{"formula": "monoclinic ZrO2", "sg": "P21/c", "case": "Al_Zr-Vac_O pair, charge +1, on the O site with 3 Zr at 2.05 to 2.16 Å, atom: O with 1 Al at 1.92 Å and 2 Zr at 2.05 to 2.09 Å, 1.9 Å from the defect", "xc": "HSE06 ΔSCF on r2SCAN geometries", "remark": "such values missed their lab check", "O 1s binding energy shift with respect to the corresponding site in the pristine bulk [eV]": 0.34, "O 1s BE shift referenced to the mean over O sites in the pristine host [eV]": 0.09}
{"formula": "clean TiN(100) slab", "case": "O atom (bonded to H and S, and to Ti of the surface) of intact adsorbed MeSO3H, adsorption density 0.86 nm⁻²", "xc": "r2SCAN ΔSCF on r2SCAN+rVV10 geometries", "remark": "not checked against measurements; at best metastable, as a reacted form is lower", "core-level O 1s binding-energy shift (relative to O bonded to H and S in gaseous MeSO3H, after adding the adsorbate-free surface's work function) [eV]": -2.51, "initial-state part of the O 1s shift (relative to O bonded to H and S in gaseous MeSO3H, after adding the adsorbate-free surface's work function) [eV]": 0.93, "final-state (screening) part of the O 1s shift (relative to O bonded to H and S in gaseous MeSO3H, after adding the adsorbate-free surface's work function) [eV]": -3.44}
{"formula": "quartz (SiO2)", "sg": "P3221", "case": "As_Si-P_Si pair, charge +1, spin 1/2, about C1 symmetry, nucleus: O with 1 Si at 1.65 Å and 1 As at 1.78 Å, 1.78 Å from the atom with the most spin", "xc": "DD-PBE0 on HSE06 geometries", "remark": "this charge is never the stable one", "¹⁷O isotropic hyperfine coupling constant [MHz]": -66.4, "¹⁷O anisotropic hfi parameter (A∥ − a)/2 [MHz]": -44.0, "¹⁷O quadrupole coupling constant [MHz]": -6.73, "Voronoi spin population of the atom [electrons]": 0.238}
{"formula": "gaseous NiBr", "case": "name: nickel monobromide", "xc": "binary-encounter-Bethe (BEB) theory on Hartree-Fock orbitals with an ωB97M-V threshold", "remark": "not checked against measurements; Hartree-Fock's electronic state may differ from DFT's", "⟨σ_ion v⟩ for Maxwellian electrons at kT_e = 2 eV [m³/s]": 5.2e-16, "⟨σ_ion v⟩ for Maxwellian electrons at kT_e = 3 eV [m³/s]": 3.3e-15, "⟨σ_ion v⟩ for Maxwellian electrons at kT_e = 5 eV [m³/s]": 1.6e-14, "⟨σ_ion v⟩ for Maxwellian electrons at kT_e = 10 eV [m³/s]": 6.8e-14}
{"formula": "gas-phase dissociation MoO(Me-amd)2⁻ → Mo(Me-amd)2 + O⁻", "case": "Me-amd: N,N'-dimethylacetamidinato", "xc": "ωB97M-V//ωB97X-D3(BJ)", "remark": "not checked against measurements; the ion is at best metastable; a dipole-bound anion wouldn't show in this basis", "dissociation energy at 0 K [eV]": 4.82}
{"formula": "amorphous InGaZnO4 (cooled at 270 K/ps)", "case": "Zn atom (neighbours O at 1.88, 1.93, 1.98 and 2.32 Å; nearest metal In at 2.80 Å; 4.78 Å from the defect) at an O vacancy holding one H (charge 0; as H on metal; the missing O was bonded to 2 In and 2 Zn; nearest metals Zn at 1.7 Å, Zn at 1.7 Å, In at 2.7 Å, Ga at 3.0 Å and In at 3.2 Å)", "xc": "DFT-r2SCAN", "remark": "not checked against measurements; a learned potential made the glass; the structure isn't a minimum in HSE06; it may ionize in a larger cell; the isotropic part lacks core polarization; this form is never the stable one in HSE06", "isotropic ⁶⁷Zn hyperfine coupling constant [MHz]": -0.7, "principal ⁶⁷Zn HFCC (smallest in magnitude) [MHz]": -3.7, "intermediate-magnitude ⁶⁷Zn A-tensor principal component [MHz]": -9.3, "⁶⁷Zn hyperfine tensor eigenvalue of greatest magnitude [MHz]": 11.0}
{"formula": "NH3(ads) on Ti5Si3(0001), mixed Si–Ti termination", "case": "simulation cell of 1.44 nm² in the surface plane", "xc": "harmonic free energies on rev-vdW-DF2", "remark": "not checked against measurements; rough, and ignores reactions", "thermodynamic equilibrium coverage (T = 200 °C, p = 10 Pa NH3) [per nm²]": 0.7, "thermodynamic equilibrium coverage (T = 300 °C, p = 10 Pa NH3) [per nm²]": 0.0, "thermodynamic equilibrium coverage (T = 400 °C, p = 10 Pa NH3) [per nm²]": 0.0}
{"formula": "wurtzite GaN:O with 6.25% anion-site substitution and 2.08% of cation sites vacant for charge compensation", "case": "unstrained Ga47N45O3 supercell", "xc": "DFT-HSE06", "remark": "not checked against measurements", "electromechanical coupling coefficient k_t² [%]": 1.6}